{"compound": "WTe2", "space_group": "R3m", "method": "rVV10", "highest zone-centre vibration of the computed cell [cm⁻¹]": 227.5}
{"compound": "Hf2NbV5S12", "space_group": "P1", "method": "HSE", "highest zone-centre vibration of the computed cell [cm⁻¹]": 433.9, "energy of mixing from HfNb3S6 and HfV3S6 in the R-3 structure [meV/atom]": 1.530}